DFT results

Compound & Space group & System & Method & Result & expt. \\
\hline
Mo2 Si8 Ti1 W1 & Pmmm, orthorhombic & - & r2SCAN & volumetric mass density 6.640 g/cm3; nearest-neighbor distance averaged over all atoms 2.610 Å; lattice constant a 3.201 Å; b lattice parameter 6.408 Å; c-axis lattice parameter 7.904 Å; avg. NN distance at the Ti site (10 neighbors) 2.629 Å & - \\
In$_2$BN$_2$P & Imm2 & - & r2SCAN & volumetric mass density 5.812 g/cm3; nearest-neighbor distance averaged over all atoms 1.853 Å; lattice constant a 3.430 Å; b lattice parameter 9.707 Å; c-axis lattice parameter 5.139 Å; avg. NN distance at the In site (3 neighbors) 2.193 Å & - \\
MgV$_2$S$_2$O$_4$ & C2/m & - & r2SCAN & volumetric mass density 2.943 g/cm3; nearest-neighbor distance averaged over all atoms 1.861 Å; lattice constant a 11.26 Å; b lattice parameter 3.488 Å; c-axis lattice parameter 7.746 Å; interaxial angle β in the conventional cell 109.3 deg & - \\
ordered Ga$_{0.5}$Al$_{0.5}$P$_{0.25}$Sb$_{0.75}$ & Fmm2 & - & r2SCAN & volumetric mass density 4.588 g/cm3; nearest-neighbor distance averaged over all atoms 2.497 Å; lattice constant a 8.461 Å; b lattice parameter 8.462 Å; c-axis lattice parameter 11.93 Å; mean interatomic distance between antimony and its 4 nearest neighbouring atoms 2.654 Å & - \\
LaIn$_2$ & Imma & - & r2SCAN & volumetric mass density 7.167 g/cm3; nearest-neighbor distance averaged over all atoms 3.097 Å; lattice constant a 4.782 Å; b lattice parameter 7.734 Å; c-axis lattice parameter 9.236 Å; avg. NN distance at the La site (16 neighbors) 3.709 Å & - \\
Zr2Ti2Pd3PtSi4 & Fmm2 & - & HSE06 & volumetric mass density 7.128 g/cm3; nearest-neighbor distance averaged over all atoms 2.556 Å; lattice constant a 8.408 Å; b lattice parameter 8.420 Å; c-axis lattice parameter 11.91 Å; mean interatomic distance between platinum and its 8 nearest neighbouring atoms 2.581 Å & - \\
Ga2Se3 & Pbcn & - & PBEsol & volumetric mass density 6.054 g/cm3; nearest-neighbor distance averaged over all atoms 2.534 Å; lattice constant a 9.547 Å; b lattice parameter 6.471 Å; c-axis lattice parameter 6.684 Å; avg. NN distance at the Se site (4 neighbors) 2.608 Å & - \\
AgAlGeS4 & I-4 & - & r2SCAN & volumetric mass density 3.591 g/cm3; nearest-neighbor distance averaged over all atoms 2.282 Å; lattice constant a 5.634 Å; c-axis lattice parameter 9.781 Å; mean interatomic distance between sulfur and its 3 nearest neighbouring atoms 2.351 Å & - \\
Pt$_2$Cu & I4/mmm & - & r2SCAN & volumetric mass density 17.84 g/cm3; nearest-neighbor distance averaged over all atoms 2.643 Å; lattice constant a 2.739 Å; c-axis lattice parameter 11.26 Å; avg. NN distance at the Pt site (12 neighbors) 2.730 Å & - \\
Sb$_4$GaPAs$_4$ & R3m & - & PBEsol & volumetric mass density 4.948 g/cm3; nearest-neighbor distance averaged over all atoms 2.592 Å; lattice constant a 3.879 Å; c-axis lattice parameter 68.58 Å; avg. NN distance at the Sb site (4 neighbors) 2.864 Å & - \\
In$_2$Ga$_2$AsBi$_3$ & Pmm2 & - & r2SCAN & volumetric mass density 6.814 g/cm3; nearest-neighbor distance averaged over all atoms 2.717 Å; lattice constant a 4.493 Å; b lattice parameter 4.515 Å; c-axis lattice parameter 12.86 Å; avg. NN distance at the Bi site (4 neighbors) 2.814 Å & - \\
ordered Mg$_{0.25}$Cd$_{0.25}$Zn$_{0.5}$Te$_{0.25}$S$_{0.75}$ & Cm & - & r2SCAN & volumetric mass density 4.263 g/cm3; nearest-neighbor distance averaged over all atoms 2.436 Å; lattice constant a 8.067 Å; b lattice parameter 8.152 Å; c-axis lattice parameter 5.819 Å; interaxial angle β in the conventional cell 90.11 deg & - \\
CsRbCu2BrCl3 & Cm & - & HSE06 & volumetric mass density 3.743 g/cm3; nearest-neighbor distance averaged over all atoms 2.646 Å; lattice constant a 14.81 Å; b lattice parameter 4.153 Å; c-axis lattice parameter 7.669 Å; interaxial angle β in the conventional cell 90.52 deg & - \\
TmBi$_2$Se$_4$Br & P4/mmm & - & PBEsol & volumetric mass density 7.203 g/cm3; nearest-neighbor distance averaged over all atoms 2.951 Å; lattice constant a 4.786 Å; c-axis lattice parameter 9.891 Å; avg. NN distance at the Se site (4 neighbors) 2.877 Å & - \\
Al7P2As2Sb3 & R3m & - & r2SCAN & volumetric mass density 3.655 g/cm3; nearest-neighbor distance averaged over all atoms 2.476 Å; lattice constant a 4.122 Å; c-axis lattice parameter 70.94 Å; avg. NN distance at the Al site (4 neighbors) 2.530 Å & - \\
Zr$_2$NbAuN & P4/mmm & - & PBEsol & volumetric mass density 9.835 g/cm3; nearest-neighbor distance averaged over all atoms 2.326 Å; lattice constant a 4.459 Å; c-axis lattice parameter 4.130 Å; avg. NN distance at the Nb site (2 neighbors) 2.065 Å & - \\
TaMoN2 & P-6 & - & r2SCAN & volumetric mass density 11.38 g/cm3; nearest-neighbor distance averaged over all atoms 2.063 Å; lattice constant a 5.178 Å; c-axis lattice parameter 5.747 Å; mean first-shell distance ⟨R⟩ for the Mo site 2.084 Å & - \\
CoNi$_2$Al & R$\bar{3}$m & - & r2SCAN & volumetric mass density 7.429 g/cm3; nearest-neighbor distance averaged over all atoms 2.476 Å; lattice constant a 2.573 Å; c-axis lattice parameter 23.77 Å; avg. NN distance at the Al site (12 neighbors) 2.524 Å & - \\
beta-BaZrP$_2$O$_8$ & - & - & HSE06 & volumetric mass density 3.813 g/cm3; nearest-neighbor distance averaged over all atoms 1.687 Å; lattice constant a 5.267 Å; c-axis lattice parameter 7.587 Å & - \\
SeO$_2$ & P2$_1$2$_1$2$_1$ & - & r2SCAN & volumetric mass density 4.110 g/cm3; nearest-neighbor distance averaged over all atoms 1.684 Å; lattice constant a 4.330 Å; c-axis lattice parameter 8.056 Å & SeO2 (downeyite, P42/mbc): density = 4.15 g/cm³ \\
CdHgZnTe$_3$ & Pmm2 & - & r2SCAN & volumetric mass density 6.397 g/cm3; nearest-neighbor distance averaged over all atoms 2.714 Å; lattice constant a 4.523 Å; b lattice parameter 13.60 Å; c-axis lattice parameter 6.425 Å; avg. NN distance at the Te site (4 neighbors) 2.778 Å & - \\
Au$_3$SeF$_2$ & Immm & - & r2SCAN & volumetric mass density 10.80 g/cm3; lattice constant a 3.586 Å; b lattice parameter 4.948 Å; c-axis lattice parameter 12.27 Å; avg. NN distance at the Au site (6 neighbors) 2.718 Å & - \\
PbGe$_3$Te$_8$ & P422 & - & r2SCAN & volumetric mass density 6.724 g/cm3; nearest-neighbor distance averaged over all atoms 2.948 Å; lattice constant a 6.813 Å; c-axis lattice parameter 7.693 Å; mean interatomic distance between lead and its 8 nearest neighbouring atoms 3.354 Å; mean interatomic distance between germanium and its 8 nearest neighbouring atoms 3.209 Å & - \\
B20 CoSi & P2$_1$3 & +1.2% [110] uniaxial strain & r2SCAN & volumetric mass density 6.827 g/cm3; nearest-neighbor distance averaged over all atoms 2.297 Å; shortest Si–X distance (X in the first shell) 2.287 Å; d$_{max}$ from Si to its first coordination shell 2.742 Å; mean transverse strain ε$_{trans}$ -0.318 % & unstrained CoSi (P213): density = 6.58 g/cm³ \\
In$_4$AuSb$_2$As$_3$ & Imm2 & - & r2SCAN & volumetric mass density 6.221 g/cm3; nearest-neighbor distance averaged over all atoms 2.628 Å; lattice constant a 4.452 Å; b lattice parameter 21.92 Å; c-axis lattice parameter 6.151 Å; mean interatomic distance between antimony and its 4 nearest neighbouring atoms 2.792 Å & - \\
CrMoSi$_4$C$_6$ & P3m1 & - & r2SCAN & volumetric mass density 4.203 g/cm3; nearest-neighbor distance averaged over all atoms 1.901 Å; lattice constant a 3.098 Å; c-axis lattice parameter 15.79 Å; avg. NN distance at the Cr site (4 neighbors) 1.949 Å & - \\
TlGeI$_3$ & R$\bar{3}$ & - & PBEsol & volumetric mass density 5.528 g/cm3; nearest-neighbor distance averaged over all atoms 3.038 Å; lattice constant a 7.662 Å; c-axis lattice parameter 23.32 Å; avg. NN distance at the Ge site (6 neighbors) 2.982 Å & - \\
Zr3TiIn2C2 & P3m1 & - & r2SCAN & volumetric mass density 6.791 g/cm3; nearest-neighbor distance averaged over all atoms 2.466 Å; lattice constant a 3.310 Å; c-axis lattice parameter 14.83 Å; avg. NN distance at the Ti site (3 neighbors) 2.175 Å & - \\
CoB & P$\bar{6}$m2 & - & r2SCAN & volumetric mass density 7.076 g/cm3; nearest-neighbor distance averaged over all atoms 2.021 Å; lattice constant a 2.748 Å; c-axis lattice parameter 2.503 Å; avg. NN distance at the Co site (6 neighbors) 2.021 Å & CoB (Pnma): density = 7.25 g/cm³ (single crystal, 291 K, specific gravity) \\
CuNiBi$_2$In$_8$ & I4/mmm & - & r2SCAN & volumetric mass density 7.814 g/cm3; nearest-neighbor distance averaged over all atoms 2.787 Å; lattice constant a 6.324 Å; c-axis lattice parameter 15.50 Å; mean interatomic distance between nickel and its 8 nearest neighbouring atoms 2.694 Å; mean interatomic distance between copper and its 8 nearest neighbouring atoms 2.743 Å & - \\
ordered K$_3$AuSe$_{1.5}$S$_{0.5}$ & R3 & - & r2SCAN & volumetric mass density 3.648 g/cm3; nearest-neighbor distance averaged over all atoms 2.820 Å; lattice constant a 8.847 Å; c-axis lattice parameter 18.08 Å; mean Se NN distance 2.432 Å; mean S NN distance 2.323 Å & - \\
MgZn$_2$WAs$_4$ & I$\bar{4}$2m & - & r2SCAN & volumetric mass density 5.574 g/cm3; nearest-neighbor distance averaged over all atoms 2.439 Å; lattice constant a 5.830 Å; c-axis lattice parameter 11.19 Å; avg. NN distance at the As site (4 neighbors) 2.495 Å & - \\